First-principles data

r2SCAN on HSE06 geometries predicts that the (C_N + V_N) complex in BN in F-43m, cubic (charge +1, spin 1/2, about Cs symmetry, nucleus: N with 4 B at 1.56 to 1.57 Å, 6.64 Å from the atom with the most spin) has a quadrupolar coupling constant C_Q for nitrogen-14 of -0.06 MHz and a site spin magnetisation (Voronoi-cell integration) of 0.006 electrons.
r2SCAN on HSE06 geometries predicts that the (Y_Al + V_Al) complex in AlN (charge -1, spin 1, about Cs symmetry, nucleus: N with 4 Al at 1.88 to 1.89 Å, 2.89 Å from the atom with the most spin, mean of 2 alike) has a quadrupolar coupling constant C_Q for nitrogen-14 of -0.08 MHz and a site spin magnetisation (Voronoi-cell integration) of 0.033 electrons.